DFT results

rVV10 run on MoCuO4 in C2/c finished: magnetization M = 0.2 μB/atom
DFT (r2SCAN) run on SnMoV2 in Ama2, (010) in-plane biaxial strain of +1.5% finished: volume per atom = 16 Å3/atom
r2SCAN+D3(BJ) run on SnHf2Se4Te2 in C2/m finished: enthalpy of formation = -1.0 eV per atom
DFT (PBEsol) run on AlKFr2Cl6 in Fm-3m finished: refractive index at a wavelength of 193 nm = 2.295, Im(ñ) at 193 nm = 0.193, n_avg (long-wavelength limit, mean over directions) = 1.698, birefringence (ne − no) = 0.000
r2SCAN+rVV10 run on GeH4 in C2/c (remark: doubtful: two programs disagree under rev-vdW-DF2) finished: volume per atom = 12 Å3/atom
DD-r2SCANH run on Li3AgH4Se4 in P2, on the lattice of NaLi3H4Se4 finished: theoretical electronic band gap = 4.4 eV
DFT (r2SCAN) run on InPd3Mg4 in P4/mmm, +1.2% strain applied along the [001] axis finished: average DOS within approximately ±0.2 eV of the Fermi level = 0.315 states/eV per atom
DFT (r2SCAN) run on BaMoAsO6 in P312 finished: magnetization M = 0.1 μB/atom
hybrid DFT (HSE06) run on NbSr2N3 in C2/c finished: theoretical electronic band gap = 3.4 eV
hybrid DFT (HSE06) run on La2C2As4ClF in Pm finished: crystallographic density Dx = 4.293 g cm⁻³, average nearest-neighbour interatomic distance = 2.102 angstrom, lattice parameter along the a axis = 6.207 angstrom, b = 5.066 angstrom, c-axis length = 8.093 angstrom, conventional-cell β = 94.38 deg
DFT (PBEsol) run on PdBaSb in P6_3/mmc finished: average DOS within approximately ±0.2 eV of the Fermi level = 0.874 states/eV per atom
RPA@PBEsol run on Ni3Si in Fm-3m (remark: doubtful: it includes the strain energy of another functional's geometry) finished: enthalpy of formation = -0.3 eV per atom; vs expt.: Ni3Si (Pm-3m): formation enthalpy = -0.385 eV/atom (298 K)